First-principles data

Calculations on MgGeTe2 in P4/mmm, #123 with r²SCAN yield a formation energy per atom of -0.50 eV per atom. Calculations on CrZn2O4 in C2/c, #15 with HSE06 yield a maximum local spin moment of 1.882 μB. Calculations on Ni3Pt2B2 in C2/m, #12 with MACE-MPA-0 (machine-learned potential) yield a formation energy per atom of -0.24 eV per atom. With GGA-PBEsol, we obtain for AlTaHf in P63/mmc, #194 (using the HfZrAl cell parameters) a VRH shear modulus G of 56.87 GPa, an aggregate Young's modulus Y (VRH) of 144.1 GPa, an elastic stiffness constant C11 of 192.5 GPa, an elastic stiffness constant C12 of 94.75 GPa, an elastic stiffness constant C13 of 34.32 GPa and an elastic stiffness constant C33 of 216.9 GPa. Calculations on CdMnMg2SeTe3 in Pm, #6 (using the Mg2CdHgSeTe3 cell parameters) with r2SCANh yield a computed electronic band gap of 2.19 eV. Calculations on Al2NaLiSe4 in Fmm2, #42 with HSE06 yield a computed electronic band gap of 2.86 eV. Calculations on Be4MgSSe4 in R3m, #160 ((10-10)-plane biaxial strain: +1%) with GGA-PBEsol yield a computed minimum direct band gap of 2.484 eV. With AM05, we obtain for PbSrCu2Lu2Te6 in Amm2, #38 a formation energy per atom of -0.88 eV per atom.